First-principles data

monoclinic cesium gold oxide Cs4Au2O (C2/m) by r2SCAN → calculated density 5.85 g/cm3, formation energy ΔEcp relative to the most competing phases 33 meV/atom, atomization energy per atom 2.45 eV/atom